{"formula": "TiCoGe(10-10)", "sg": "P63mc", "case": "10.3 Å film", "xc": "DFT (r2SCAN)", "calculated band gap [eV]": 0.0}
{"formula": "half-Heusler MgNiSb", "case": "In atom occupying a Mg lattice site, 1 in 8", "xc": "DFT (r2SCAN)", "substitution energy [eV]": 0.5}
{"formula": "Ru6CoAg", "sg": "P4/mmm", "case": "Cd atom occupying an Ag lattice site, 1 in 4", "xc": "DFT (LDA)", "density of states within about 0.4 eV of the Fermi level [states/eV per atom]": 1.342}
{"formula": "Ag3CuIn4Te8", "sg": "P-4", "xc": "PBE0-1/3", "calculated widest gap near the Fermi level [eV]": 2.053, "calculated gap between filled and empty levels [eV]": 2.053}
{"formula": "AlB2-type TaB2", "sg": "P6/mmm", "case": "Au atom occupying a Ta lattice site, 1 in 24", "xc": "DFT (r2SCAN)", "substitution energy [eV]": 5.3}
{"formula": "Ti2NbB4", "sg": "Immm", "case": "neutral B vacancy (3-fold site), 35-atom cell", "xc": "DFT-PBEsol", "density of states within about 0.4 eV of the Fermi level [states/eV per atom]": 0.384}
{"formula": "SrNbO3", "sg": "Pnma", "xc": "PBEsol+DMFT", "largest lasting moment of a d shell in the paramagnet [μB]": 0.199, "largest instantaneous moment of a d shell [μB]": 1.495, "mass enhancement of the quasiparticles": 1.236}
{"formula": "Ba2MgIrO6", "sg": "Fm-3m", "case": "Sr substituting for Mg, 1 in 4", "xc": "DFT (r2SCAN)", "remark": "not the ground state; doubtful: the cells may be in different spin or electronic states, so their differences needn't come from the stated change", "net spin moment of the cell [μB]": 8.68}
{"formula": "Y2ZnIn(110)", "sg": "Fm-3m", "case": "12.8 Å film", "xc": "DFT (r2SCAN)", "remark": "doubtful", "density of states within about 0.2 eV of the Fermi level [states/eV per atom]": 0.944}
{"formula": "Ba2Ag2AsSb", "sg": "P-6m2", "xc": "PET-MAD-S 1.6+D3(BJ) (machine-learned potential)", "energy of formation [eV/atom]": -0.9}
{"formula": "ZrNb2WN4", "sg": "P3m1", "case": "Hf atom occupying a Nb lattice site (site 1 of 2), 1 in 8", "xc": "vdW-DF3-opt1", "substitution energy [eV]": -1.2}
{"formula": "ZrFeSb(11-20)", "sg": "P63mc", "case": "8.6 Å film", "xc": "hybrid DFT (HSE06)", "density of states within about 0.2 eV of the Fermi level [states/eV per atom]": 0.363, "spin polarisation near the Fermi level [%]": 20.78, "largest spin moment on one atom [μB]": 2.950}